{"formula": "hydroxyl-covered monoclinic HfO₂(-111) with OH densities of 2.3 nm⁻² (terminal) and 2.3 nm⁻² (bridging)", "case": "surface Hf atom (bonded to 6 O, and to S of the adsorbate; 2.0 Å below the adsorbate-free surface's top heavy atom; one of 2 alike) beside the adsorbed product of the step OH* + EtSH → SEt* + H2O, coverage 0.76 per nm²", "xc": "HSE06 ΔSCF on r²SCAN+rVV10 geometries", "remark": "its lab check passed, but had no case like this; its calibration, in a metal, may not carry over; the product may have lower forms; less sure for a transition metal in a compound", "Hf 4f7/2 binding energy (referenced to the vacuum level of the adsorbate-free surface, calibrated to one measured line) [eV]": 21.29}
{"formula": "(101)-oriented α-cristobalite SiO₂ with a single-silanol surface concentration of 4.9 × 10¹⁴ cm⁻²", "case": "Hf atom (in C7H11HfN; bonded to N and 5 C, and to 2 O of the surface) of the adsorbed product of the step O-Hf(C5H5)(NMe2)2* + H → O-Hf(C5H5)(NMe2)* + HNMe2 (earlier: HfCp(NMe2)3 binds at O-H and loses NMe2 as HNMe2), coverage 0.61 per nm²", "xc": "r²SCAN ΔSCF on r²SCAN+rVV10 geometries", "remark": "its lab check passed, but had no case like this; its calibration, in a metal, may not carry over; the product may have lower forms; about the mean of a spin-split line; less sure for a transition metal in a compound", "Hf 4f7/2 binding energy (referenced to the vacuum level of the adsorbate-free surface, calibrated to one measured line) [eV]": 20.72}